Within PET-OMat-S (machine-learned potential), Rh₄Al₃GaGe₂ (space group No. 8) is found to have a shear modulus (VRH average) of 48.47 GPa, an E_Hill of 130.7 GPa, a maximum zone-centre vibrational frequency of the computational cell of 332.8 cm⁻¹, an alloy formation enthalpy from the P3̄m1 parent compounds Rh₂Ga₂Ge and Rh₂Al₂Ge of -0.950 meV atom⁻¹, a Poisson's ratio (Hill) of 0.348 and a longitudinal wave velocity of the polycrystalline aggregate of 5.287 km s⁻¹.
Within PET-OMAD-S (machine-learned potential), a V_Ge⁰ center (site 2 of 15) in Ge₁₅C (space group No. 1) (32-atom cell, Ge-rich) is found to have a defect formation energy of 2.46 eV.
Within DFT-HSE06, a Ru_Sb center in enargite-type Cu₃SbS₄ (1 in 4) is found to have a density of states N(E) averaged over approximately E_F ± 0.4 eV of 0.189 states/eV per atom.
An Y_Sc⁰ center (next to 12 Sc) in YSc₄ (space group No. 139) (25-atom cell, Y-rich) was studied in MACE-MPA-0 (machine-learned potential), where its defect formation energy equals 0.15 eV.
The (100) surface of Pd2InSb (space group P21/c) (7.9 Å film) was studied in r²SCAN+SOC (remark: doubtful), where its density of states N(E) averaged over approximately E_F ± 0.2 eV equals 0.437 states/eV per atom.
Sn substituting for Ga (site 1 of 6) in InGa6P3As4 (space group Cm) (1 in 18) was studied in DFT-HSE06, where its computed ε(lowest unoccupied) − ε(highest occupied) equals 0.000 eV.
Within DFT-PBEsol, a Ruᵢ⁰ center in Ca₂RuIr₃Si₄ (space group No. 115) (40-atom cell, from the pure elements) (remark: doubtful) is found to have a defect formation energy of 2.96 eV.
A Ge_Co center (site 1 of 2) in Co₂Si (space group No. 62) (1 in 16) was studied in HISS, where its density of states N(E) averaged over approximately E_F ± 0.4 eV equals 0.182 states/eV per atom, its spin polarization near the Fermi level equals 18.26 %, its total spin moment per cell equals 15.02 Bohr magnetons and its largest atomic spin magnetic moment equals 1.632 Bohr magnetons.
Neutral vanadium on the Ru site in V₆RuPd (space group No. 200) (32-atom cell, from the pure elements) was studied in MS-PBEl (remark: doubtful: it includes the strain energy of another functional's geometry), where its defect formation energy equals 1.13 eV.
Within DFT-PBEsol, an Agᵢ⁰ center in LaAgGa₂Al (space group No. 119) (25-atom cell, from the pure elements) is found to have a defect formation energy of 2.63 eV.
A Mo_Se center (site 2 of 2) in γ-GaSe (space group No. 160) (1 in 14) was studied in DFT-HSE06 (remark: doubtful: it includes the strain energy of another functional's geometry), where its substitution energy equals 5.53 eV.
Rb₄In₄PoTe₃ (space group No. 8) was studied in PET-MAD-S 1.6 (machine-learned potential), where its S-wave velocity of the polycrystalline material equals 1.650 km s⁻¹ and its Debye temperature (elastic) equals 159.4 K.
The (110) facet of TiTaMo₃ (space group No. 42) (10.4 Å film) was studied in vdW-DF, where its work function φ equals 3.42 eV.
The (101̄0) facet of Fe₆Ge₂P (space group No. 189) (10.9 Å film) was studied in DFT-HSE06 (remark: doubtful: it includes the strain energy of another functional's geometry), where its surface energy per unit area equals 1.18 J/m².
Within DFT-r2SCAN, the (010) facet of La₂AlSi (space group No. 26) (18.2 Å film) is found to have a density of states N(E) averaged over approximately E_F ± 0.2 eV of 0.994 states/eV per atom.
The (001) facet of Ti₃V (space group No. 63) (8.5 Å film) was studied in DFT-r2SCAN, where its mean nearest-neighbour distance equals 2.542 Å, its distance between the top and bottom atomic planes of the slab equals 6.262 Å and its minimum interatomic distance equals 2.512 Å.